Within harmonic transition-state theory on rev-vdW-DF2, surface Co(CO)₃(NO) splitting into Co(CO)₃ and NO, all adsorbed, on Co/Si-terminated CoSi(100) precovered with 4.3 I per nm² (surface cell area 1.17 nm²) (remark: this method missed its lab check on clean surfaces' barriers; any barrier to entering the layer is left out; may be too fast, as any rise to the separated fragments isn't counted) is found to have a log10 of the reaction probability per collision from the gas (300 °C, if the layer doesn't block it) of 0.0.

the reaction Ir(MeCp)(chd)* → Ir(MeCp)* + chd* on Ir(111) precovered with 5.6 CO per nm² (1.61 nm² cell, chd: 1,3-cyclohexadiene) was studied in harmonic transition-state theory on rev-vdW-DF2 (remark: this method missed its lab check on clean surfaces' barriers; any barrier to entering the layer is left out; DFT didn't follow the whole path; may be too fast, as any rise to the separated fragments isn't counted), where its log10 of the reaction probability per collision from the gas (300 °C, if the layer doesn't block it) equals -4.0.

the reaction Rh(acac)3* → Rh(CH3C(O)CHC(CH2)O)(acac)2* + H* on Rh(111) precovered with 3.2 C2H5 per nm² (1.57 nm² cell, acac: acetylacetonate) was studied in harmonic transition-state theory on optB88-vdW//rev-vdW-DF2 (remark: the same calculation in rev-vdW-DF2 missed its lab check on clean surfaces' barriers; any barrier to entering the layer is left out; may be too fast, as any rise to the separated fragments isn't counted), where its log10 of the reaction probability per collision from the gas (300 °C, if the layer doesn't block it) equals 0.0.

the reaction Ru(CH2CHCHCH2)(PhEt)* → Ru(PhEt)* + CH2CHCHCH2* on Ru(0001) precovered with 1.3 PhEt per nm² (1.59 nm² cell, PhEt: ethylbenzene) was studied in harmonic transition-state theory on rev-vdW-DF2 (remark: this method missed its lab check on clean surfaces' barriers; the barrier may be far too high, as the path may not begin at the reactant's lowest pose; DFT didn't follow the whole path; may be too fast, as any rise to the separated fragments isn't counted), where its log10 of the reaction probability per collision from the gas (300 °C, if the layer doesn't block it) equals 0.0.

Within harmonic transition-state theory on RPBE//rev-vdW-DF2, MoOCl₃(a) → MoCl₃(a) + O(a) on the Mo(110) surface with a preadsorbed hydrogen density of 10.7 atoms/nm² (surface cell area 1.12 nm²) (remark: may be too fast, as any rise to the separated fragments isn't counted) is found to have a log10 of the reaction probability per collision from the gas (300 °C, if the layer doesn't block it) of 0.0.

the WSi₂(112) surface reaction SiHCl₃* → SiCl₃* + H* (tetragonal structure, Si-terminated slab, 14.5 at./nm² of preadsorbed Si) (surface cell area 1.24 nm²) was studied in harmonic transition-state theory on optB88-vdW//rev-vdW-DF2 (remark: the same calculation in rev-vdW-DF2 missed its lab check on clean surfaces' barriers; the search may have missed a lower arrangement of the layer), where its log10 of the reaction probability per collision from the gas (300 °C) equals -3.3.

Within harmonic transition-state theory on optB88-vdW//rev-vdW-DF2, the reaction SiH3N(CH3)2* → SiH2N(CH3)2* + H* on Ni/Si-terminated NiSi(111) precovered with 1.9 dmap per nm² (1.54 nm² cell, dmap: 1-dimethylamino-2-propoxide) (remark: the same calculation in rev-vdW-DF2 missed its lab check on clean surfaces' barriers; the layer has a lower arrangement that the search missed; any barrier to entering the layer is left out; may be too fast, as any rise to the separated fragments isn't counted) is found to have a log10 of the reaction probability per collision from the gas (300 °C, if the layer doesn't block it) of 0.0.

the dissociation of SiH₃N(CH₃)₂* into N(CH₃)₂* and SiH₃* on the Si-terminated Mo₃Si(110) slab precovered by PF₃ at 3.7 per nm² (surface cell area 1.35 nm²) was studied in harmonic transition-state theory on RPBE//rev-vdW-DF2 (remark: may be too fast, as any rise to the separated fragments isn't counted), where its log10 of the reaction probability per collision from the gas (300 °C, if the layer doesn't block it) equals -22.0.

Within harmonic transition-state theory on rev-vdW-DF2, the reaction SiH2Cl2* → SiHCl2* + H* on Si-terminated C54-TiSi2(111) precovered with 4.4 CH3CH(CH3)O per nm² (1.36 nm² cell) (remark: this method missed its lab check on clean surfaces' barriers; the layer has a lower arrangement that the search missed; the surface itself rearranges; counts from the reactant's rearranged layer; the top may be too high, as its layer is in a higher form than the reactant's; the search may have missed a lower arrangement of the layer; getting through the layer probably has a higher barrier) is found to have a log10 of the reaction probability per collision from the gas (300 °C, if the layer doesn't block it) of -12.2.

the reaction Al(C2H5)3* → Al(C2H5)2* + C2H5* on Al/Co-terminated CoAl(110) precovered with 2.2 CH2CHCH2 per nm² (0.91 nm² cell) was studied in harmonic transition-state theory on r2SCAN+rVV10//rev-vdW-DF2 (remark: the same calculation in rev-vdW-DF2 missed its lab check on clean surfaces' barriers; no saddle, as the path falls straight to the products; the slab's lower magnetic state isn't used; may be too fast, as any rise to the separated fragments isn't counted), where its log10 of the reaction probability per collision from the gas (300 °C, if the layer doesn't block it) equals 0.0.

Within harmonic transition-state theory on optB88-vdW//rev-vdW-DF2, the reaction SiHCl3* → SiHCl2* + Cl* on Si-terminated NbSi2(10-12) precovered with 16.3 F per nm² (1.53 nm² cell) (remark: the same calculation in rev-vdW-DF2 missed its lab check on clean surfaces' barriers; the layer has a lower arrangement that the search missed; the barrier may be too high, as the path starts above the reactants' lowest state; the surface itself rearranges; the layer rearranges into a higher form than its reference, and a lower one may exist; may include a further rebuilding of the surface) is found to have a log10 of the reaction probability per collision from the gas (300 °C, if the layer doesn't block it) of -39.4.

Within harmonic transition-state theory on rev-vdW-DF2, the reaction Ru(chd)(CO)3* → Ru(CO)3* + chd* on Al-terminated RuAl(100) precovered with 14.9 Al per nm² (1.61 nm² cell, chd: 1,3-cyclohexadiene) (remark: this method missed its lab check on clean surfaces' barriers; the layer is metastable; DFT didn't follow the whole path; may be too fast, as any rise to the separated fragments isn't counted) is found to have a log10 of the reaction probability per collision from the gas (300 °C) of -1.8.